When CsMgAsS3 (No. 11) is calculated with r²SCAN+rVV10, the quadrupole coupling size (As) is 119 MHz, the highest NQR line (As) is 59.8 MHz, the field gradient Vzz (Mg) is 0.75 ×10²¹ V/m², the field gradient's asymmetry (Mg) is 0.41, the quadrupole coupling size (Mg) is 3.61 MHz and the highest NQR line (Mg) is 1.05 MHz.